Task: estimate the r²SCAN result for Au on Ge's site in diamond-cubic Ge in Fd-3m (charge -1) (remark: rough, as its electronic state depends on the k-points).
Answer: gold–germanium distance for the 3 closest germanium neighbors 2.44 Å and separation between gold and its 4th closest neighboring germanium atom 2.47 Å